DFT results

Compound & System & Functional & Remark & Result \\
\hline
interstitial O in amorphous In-Ga-Zn oxide (In:Ga:Zn = 1:3:2) & at a site where it rests at charge 0 as a peroxide ion, with O bonded to Ga at 1.87 Å, Zn at 2.05 Å, and O bonded to Zn at 2.07 Å, In at 2.14 Å & r²SCAN & a learned potential made the glass; not checked against measurements, and a related check on crystals missed; the RPA puts such levels lower in energy; one site in one model & charge-state transition level (0/2-) under the CBM 1.02 eV \\
O at an interstitial site in low-density amorphous InGaZnO$_{4}$, ρ = 5.53 g cm⁻³ & where the defect of charge 0 is a peroxide species, first O coordinated to Ga at 1.87 Å and Zn at 1.95 Å, second to Zn at 1.96 and 2.19 Å & HSE06 (relaxed in HSE06) & a learned potential made the glass; not checked against measurements, and a related check on crystals missed; one site in one model; the glass itself moved as HSE06 relaxed it & charge-state transition level (1-/2-) under the CBM 0.93 eV; charge-state transition level (1-/2-) referenced to the VBM 1.85 eV \\
N_O in amorphous In-Ga-Zn-O (In:Ga:Zn = 2:1:3) & O position, pre-defect bond distances (Å): 1.86 (Ga), 1.99 (Zn), 2.07 (Zn), 2.24 (In) & r²SCAN & a learned potential made the glass; not checked against measurements, and a related check on crystals missed; a single hole may be bound too weakly; one site in one model & donor ionization energy (1+/0) 0.97 eV; charge-state transition level (0/1-) under the CBM 1.11 eV; charge-state transition level (1+/0) referenced to the VBM 0.16 eV; acceptor ionization energy (0/1-) 0.03 eV \\
V_O in a-In-Ga-Zn-O (In:Ga:Zn = 2:1:1) & 4-site average, local environment of the O site: 1 In, 1 Ga, 1 Zn & HSE & a learned potential made the glass; not checked against measurements; the RPA puts such levels lower in energy; some of its traps are shallow in r2SCAN, and may ionise in a larger cell & charge-state transition level (2+/0) under the CBM -0.11 eV; (+2/0) charge transition level below the conduction band minimum, after any downhill hop in each charge state -0.32 eV; depth of the +2/0 charge-transition level below the conduction-band minimum, same site for both charge states 0.16 eV \\
F on O's site in amorphous In-Ga oxide (In:Ga = 3:1) & at an O site originally bonded to Ga at 1.84 Å, Ga at 1.98 Å, In at 2.24 Å, In at 2.43 Å & HSE06 (relaxed in HSE06) & a learned potential made the glass; not checked against measurements; one site in one model & charge-state transition level (1+/1-) under the CBM -1.34 eV \\
substitutional nitrogen impurity (N_O) in an amorphous oxide of In and Ga in the atomic ratio 2:1 & on a fourfold-coordinated O site with In neighbors at 2.14, 2.16, 2.20 and 2.38 Å in the defect-free host & HSE & a learned potential made the glass; not checked against measurements, and a related check on crystals missed; the RPA puts such levels lower in energy; one site in one model & charge-state transition level (1+/1-) under the CBM 0.62 eV \\
substitutional nitrogen impurity (N_O) in an amorphous oxide of Ga and Zn in the atomic ratio 1:1 & at an O site with original Ga–O bond lengths of 1.88, 1.88 and 1.97 Å & DD-PBE0 & a learned potential made the glass; not checked against measurements, and a related check on crystals missed; a single hole may be bound too weakly; one site in one model & donor ionization energy (1+/0) 2.31 eV; charge-state transition level (0/1-) under the CBM 1.87 eV; charge-state transition level (1+/0) referenced to the VBM 2.13 eV; acceptor ionization energy (0/1-) 2.57 eV \\
interstitial O in amorphous Ga2O3 & at a site where it rests at charge 0 as a peroxide ion, with O bonded to Ga at 2.07 Å, Ga at 2.08 Å, and O bonded to Ga at 1.92 Å, Ga at 1.96 Å & HISS & a learned potential made the glass; not checked against measurements, and a related check on crystals missed; one site in one model & charge-state transition level (0/2-) under the CBM 2.02 eV; charge-state transition level (0/2-) referenced to the VBM 2.46 eV \\
self-trapped holes (a peroxide at charge +2) in amorphous In-Ga-Zn oxide (In:Ga:Zn = 2:1:2) & on atoms within a few Å of an O site at the top of the valence band, originally bonded to Zn at 1.91 Å, Zn at 1.95 Å, In at 2.04 Å, Zn at 2.22 Å & DD-PBE0 & a learned potential made the glass; not checked against measurements, and a related check on crystals missed; a single hole may be bound too weakly; one site in one model & charge-state transition level (2+/1+) under the CBM 1.92 eV; donor ionization energy (1+/0) 2.32 eV; charge-state transition level (2+/1+) referenced to the VBM 1.30 eV; charge-state transition level (1+/0) referenced to the VBM 0.91 eV \\
nitrogen-on-oxygen substitutional defect in In$_{2}$O$_{3}$ (amorphous) & on a fourfold-coordinated O site with In neighbors at 2.09, 2.14, 2.21 and 2.27 Å in the defect-free host & HISS & a learned potential made the glass; not checked against measurements, and a related check on crystals missed; a single hole may be bound too weakly; one site in one model & donor ionization energy (1+/0) 0.39 eV; charge-state transition level (0/1-) under the CBM 1.11 eV; charge-state transition level (1+/0) referenced to the VBM 2.61 eV; acceptor ionization energy (0/1-) 1.89 eV \\
amorphous indium gallium oxide (In:Ga = 1:2 in atomic ratio) with interstitial hydrogen & N = 180 atoms, sample 6 & DD-PBE0 & a learned potential made the glass; not checked against measurements & (+1/-1) CTL below the CBM (minimum-energy site for each charge, hydridic H only at -1) -0.17 eV; energy of the conduction band minimum relative to the (+1/-1) transition level, between each charge state's most favourable site 0.04 eV \\
N_O in amorphous In-Ga-Zn-O (In:Ga:Zn = 10:1:1) & on a fourfold-coordinated O site with In neighbors at 2.11, 2.18, 2.20 and 2.44 Å in the defect-free host & HSE & a learned potential made the glass; not checked against measurements, and a related check on crystals missed; a single hole may be bound too weakly; one site in one model & donor ionization energy (1+/0) -0.17 eV; charge-state transition level (0/1-) under the CBM 0.40 eV; charge-state transition level (1+/0) referenced to the VBM 2.10 eV; acceptor ionization energy (0/1-) 1.53 eV \\
H_i defect in amorphous In-Ga-Zn oxide, cation ratio In:Ga:Zn = 3:1:2 & averaged over sites & DD-PBE0 & a learned potential made the glass; not checked against measurements & energy below the CB edge at which the +1 and -1 charge states have equal formation energies (only the hydride counted for -1) -0.78 eV \\
substitutional nitrogen impurity (N_O) in an amorphous oxide of In and Zn in the atomic ratio 1:5 & 4-fold O site, pre-defect distances 2.08/2.08 Å to Zn and 2.20/2.31 Å to In & DD-PBE0 & a learned potential made the glass; not checked against measurements, and a related check on crystals missed; one site in one model & charge-state transition level (1+/1-) under the CBM 1.04 eV; charge-state transition level (1+/1-) referenced to the VBM 1.77 eV \\
amorphous indium zinc oxide (In:Zn = 1:2 in atomic ratio) with interstitial hydrogen & N = 156 atoms, sample 2 & HISS & a learned potential made the glass; not checked against measurements; corrected for the glass's own relaxation & (+1/-1) CTL below the CBM (minimum-energy site for each charge, hydridic H only at -1) -0.81 eV; energy of the conduction band minimum relative to the (+1/-1) transition level, between each charge state's most favourable site -0.45 eV \\
H_O in a-InZnO (In:Zn = 2:1) & averaged over sites & HISS & a learned potential made the glass; not checked against measurements; leaves out sites that trap nothing, so probably too deep for the whole film; some of its traps are shallow in r2SCAN, and may ionise in a larger cell & charge-state transition level (1+/1-) under the CBM -0.82 eV; (+1/-1) charge transition level below the conduction band minimum, after any downhill hop in each charge state -0.95 eV \\
substitutional nitrogen impurity (N_O) in an amorphous oxide of Ga and Zn in the atomic ratio 5:1 & at an O site with original Ga–O bond lengths of 1.82, 1.84 and 1.95 Å & r²SCAN & a learned potential made the glass; not checked against measurements, and a related check on crystals missed; the RPA puts such levels lower in energy; one site in one model; may include the glass's own relaxation; includes a lasting rearrangement of the glass & charge-state transition level (1+/1-) under the CBM 0.52 eV \\
N on O's site in amorphous In-Ga-Zn oxide (In:Ga:Zn = 3:2:1) & at an O site originally bonded to Ga at 1.87 Å, Zn at 2.04 Å, Zn at 2.09 Å, In at 2.10 Å & HSE & a learned potential made the glass; not checked against measurements, and a related check on crystals missed; the RPA puts such levels lower in energy; one site in one model; includes a lasting rearrangement of the glass & charge-state transition level (1+/1-) under the CBM 1.11 eV \\
F_O in amorphous In-Ga-Zn-O (In:Ga:Zn = 3:1:1) & on a fourfold-coordinated O site with In neighbors at 2.10, 2.18, 2.23 and 2.40 Å in the defect-free host & HISS & a learned potential made the glass; not checked against measurements; one site in one model & charge-state transition level (1+/1-) under the CBM -1.05 eV \\
amorphous indium zinc oxide (In:Zn = 1:1 in atomic ratio) with interstitial hydrogen & sample mean & HISS & a learned potential made the glass; not checked against measurements; some of its traps are shallow in r2SCAN, and may ionise in a larger cell & energy of the conduction band minimum relative to the (+1/-1) transition level, between each charge state's most favourable site -0.50 eV \\
an O vacancy in amorphous In-Ga-Zn oxide (In:Ga:Zn = 1:1:2) & 162-atom sample no. 2 & DD-PBE0 & a learned potential made the glass; not checked against measurements & energy of the conduction band minimum relative to the (+2/0) transition level, between each charge state's most favourable site 0.23 eV \\
H_i defect in amorphous In-Ga-Zn oxide, cation ratio In:Ga:Zn = 2:3:1 & N = 174 atoms, sample 3 & r²SCAN & a learned potential made the glass; not checked against measurements; the RPA puts such levels lower in energy & (+1/-1) CTL below the CBM (minimum-energy site for each charge, hydridic H only at -1) -0.83 eV \\
N_O in amorphous In-Ga-Zn-O (In:Ga:Zn = 1:1:4) & on a fourfold-coordinated O site with Zn neighbors at 1.94, 1.99, 2.01 and 2.02 Å in the defect-free host & HISS & a learned potential made the glass; not checked against measurements, and a related check on crystals missed; one site in one model; may include the glass's own relaxation; includes a lasting rearrangement of the glass & charge-state transition level (1+/1-) under the CBM 1.00 eV; charge-state transition level (1+/1-) referenced to the VBM 2.29 eV \\
F on O's site in amorphous Ga-Zn oxide (Ga:Zn = 2:1) & at an O site originally bonded to Ga at 1.85 Å, Ga at 2.03 Å, Zn at 2.12 Å, Zn at 2.15 Å & HSE & a learned potential made the glass; not checked against measurements; one site in one model; includes a lasting rearrangement of the glass & charge-state transition level (1+/1-) under the CBM -0.52 eV \\
F on O's site in amorphous In-Ga-Zn oxide (In:Ga:Zn = 5:1:6) & at an O site originally bonded to Ga at 1.87 Å, Zn at 2.02 Å, Zn at 2.10 Å, Zn at 2.14 Å & HSE & a learned potential made the glass; not checked against measurements; one site in one model; may include the glass's own relaxation & charge-state transition level (1+/1-) under the CBM -0.75 eV \\
As substituting for B in free-standing single-layer h-BN & - & HSE & the conduction band edge is a weakly bound state; such values missed their lab check & donor ionization energy (1+/0) 6.11 eV \\
an O vacancy in amorphous In-Ga-Zn oxide (In:Ga:Zn = 5:1:3) & 168-atom sample no. 1 & HISS & a learned potential made the glass; not checked against measurements; corrected for the glass's own relaxation & energy of the conduction band minimum relative to the (+2/0) transition level, between each charge state's most favourable site -0.13 eV \\
amorphous indium zinc oxide (In:Zn = 5:1 in atomic ratio) with interstitial hydrogen & averaged over sites & r²SCAN & a learned potential made the glass; not checked against measurements; the RPA puts such levels lower in energy; some of its traps are shallow in r2SCAN, and may ionise in a larger cell & charge-state transition level (1+/1-) under the CBM -1.28 eV; (+1/-1) charge transition level below the conduction band minimum, after any downhill hop in each charge state -1.30 eV \\
an O vacancy in amorphous In-Ga oxide (In:Ga = 1:1) & 180-atom sample no. 5 & r²SCAN & a learned potential made the glass; not checked against measurements; the RPA puts such levels lower in energy & energy of the conduction band minimum relative to the (+2/0) transition level, between each charge state's most favourable site -0.55 eV \\
F on O's site in amorphous In-Ga-Zn oxide (In:Ga:Zn = 1:4:1) & at an O site originally bonded to Ga at 1.87 Å, Ga at 2.10 Å, In at 2.18 Å & HSE & a learned potential made the glass; not checked against measurements; one site in one model & charge-state transition level (1+/1-) under the CBM -0.92 eV \\
an interstitial O2 molecule in amorphous In-Ga-Zn oxide (In:Ga:Zn = 1:3:6) & at a site beside a void where it rests at charge 0 as a triplet O2 molecule, with O bonded to no metal, and O bonded to no metal & HISS & a learned potential made the glass; not checked against measurements, and a related check on crystals missed; one site in one model & charge-state transition level (0/2-) under the CBM 1.04 eV; charge-state transition level (0/1-) under the CBM 1.11 eV; charge-state transition level (1-/2-) under the CBM 0.97 eV \\